Within r2SCAN+rVV10, a surface Si atom (bonded to 2 Si and Ge, and to F of the adsorbate; 0.4 Å below the adsorbate-free surface's top heavy atom) beside reacted ClF3 (split into Cl (on Ge) and 3 × F (on Si)) on clean, dimerized Si₀.₅Ge₀.₅(100) with p(2x2) dimer buckling (surface concentration Γ = 0.82 nm⁻²) (remark: one random arrangement of the alloy; other products may be lower) is found to have an interatomic distance between bonded Si atoms of 2.37 Å, a length of the Si–Ge bond of 2.53 Å and a Si–F bond length to the adsorbate of 1.61 Å.

Within r2SCAN+rVV10, a surface Si atom (bonded to Si, and to 3 O of the adsorbate; 2.8 Å below the adsorbate-free surface's top heavy atom) beside reacted RuO4 (split into HORu (with H from the slab, on C) and 3 × O (on Si)) on (111)-oriented silicon with its outermost atoms capped 1:1 by CH₃ (surface concentration Γ = 0.87 nm⁻²) (remark: other products may be lower) is found to have an interatomic distance between bonded Si atoms of 2.34 Å, a shortest surface–adsorbate Si–O distance of 1.60 Å and a longest Si–O bond length to the adsorbate of 1.68 Å.